Simulation summary

formula & system & theory & remark & result \\
\hline
interstitial H near the interface of Al2O3 on In-terminated InP(001) & 1.5 Å into the InP from interface 2, the lower cation-terminated (001) face of InP against Al2O3, bonded to 1 P at charge +1, bonded to 2 In at charge -1, Fermi level at the VBM of InP, against H2 molecules & HSE06 & one site in one model; not checked against measurements & formation energy (q = +1) -0.68 eV; formation energy (q = 0) 1.09 eV; formation energy (q = -1) 2.64 eV \\
O at an interstitial site in amorphous Ga-Zn oxide (Ga:Zn = 5:1 at. ratio) & site stable as a peroxide at charge 0, O coordinated by Ga (2.00 Å) and Zn (2.32 Å), its partner O by Ga (1.89 Å) and Ga (1.93 Å), with E$_{F}$ at the CBM and the chemical potential taken from ½O$_{2}$ & HSE06 (relaxed in HSE06) & a learned potential made the glass; not checked against measurements, and a related check on crystals missed; one site in one model & defect formation energy, q = -1 -0.54 eV; defect formation energy, q = -2 -2.60 eV \\
Al(N(CH3)2)(dmap) adsorbed on Al-terminated Ni2Al3(10-11) & dmap: 1-dimethylamino-2-propoxide & r²SCAN+rVV10//rev-vdW-DF2 & the same calculation in rev-vdW-DF2 missed its lab check & formation energy relative to Al(s), CH$_{4}$(g), H$_{2}$O(g), NH$_{3}$(g) and H$_{2}$(g) 3.10 eV \\
Te on Si's site near the interface of pseudomorphic Si0.75Ge0.25 on Si(001) & 2.0 Å into the Si from interface 1, at a site bonded to 4 Si, Fermi level at the VBM of Si0.75Ge0.25, against trigonal Te and Si & HSE06 & one site in one model; not checked against measurements & formation energy (q = +2) 1.12 eV; formation energy (q = +1) 1.60 eV; formation energy (q = 0) 2.33 eV \\